β-silicon nitride, Si-site vacancy, charge -1, spin 1/2, about C1 symmetry, nucleus: N with 2 Si at 1.69 Å, with the most spin by PBEsol on HSE06 geometries -> isotropic ¹⁴N hyperfine coupling a 20.9 MHz, axial ¹⁴N hyperfine coupling b (A∥ = a + 2b) 27.9 MHz, quadrupole coupling eQVzz/h of ¹⁴N 3.83 MHz, net spin on the atom (in its Voronoi cell) 0.606 electrons
cubic diamond (carbon), substitutional Si dopant next to a substitutional N dopant, charge -1, atom: N with 2 C at 1.38 Å and 1 Si at 1.62 Å, part of the defect by r²SCAN ΔSCF (remark: such values missed their lab check) -> core-level N 1s binding-energy shift (relative to N on C's site at charge +1) -6.54 eV, initial-state part of the N 1s shift (relative to N on C's site at charge +1) -7.27 eV, final-state (screening) part of the N 1s shift (relative to N on C's site at charge +1) 0.73 eV
fully strained (unrelaxed in-plane) epitaxial Nb layer on Ru(0001) by GGA-PBEsol (remark: the same calculation in r2SCAN+rVV10 missed its lab check on wetting; the program warned about an electronic state) -> binding energy per atom of the first monolayer against free atoms (positive if bound) 7.61 eV
gas-phase dissociative ionization e⁻ + NsBu2 → CH3CH2CHNCH(CH3)CH2CH3 + CH3⁺ + 2 e⁻, parent molecule: di-sec-butylaminyl radical by CCSD(T)//ωB97X-D3(BJ) (remark: not checked against measurements) -> thermochemical threshold energy at 0 K 10.58 eV
low-density a-InGaZnO4 (ρ = 5.53 g/cm³), O atom (bonded to 1 In, 1 Ga and 2 Zn; 2.64 Å from the defect) at an O vacancy holding two H (charge +2; as one H on metal and a hydroxyl; the missing O was bonded to 2 In and 1 Zn; nearest metals In at 2.1 Å, In at 2.1 Å, Zn at 2.6 Å, Zn at 3.6 Å and Zn at 3.6 Å) by LAK on r²SCAN geometries (remark: such values missed their lab check; a learned potential made the glass) -> quadrupole coupling C_Q of ¹⁷O 2.39 MHz
electron attachment to an isolated InF(OH) molecule with dissociation into neutral InF and the OH⁻ anion by B2GP-PLYP-D3(BJ)//ωB97X-D3(BJ) (remark: not checked against measurements) -> thermochemical threshold energy at 0 K -0.31 eV
quartz (silicon dioxide) (space group P3221), Cr on the Si site by HSE (remark: a charge may not be stable; the carriers may be the host's own; this method missed its lab check) -> highest stable charge 2 e
first transition state in the aqueous cleavage of the Si-O bond of Si(OH)3-OH by H2SO4, 3 further explicit waters, etchant at 1 mol/L, its parts already together, associative path; at this point: Si-O forms and 2 H transfers by B3LYP-D4/C-PCM -> Si-O distance (bond to the leaving group) 1.640 Å, magnitude of the imaginary frequency 186 cm-1, Si-O distance (forming bond) 2.228 Å, angle between the forming bond and the bond to the leaving group 88 degrees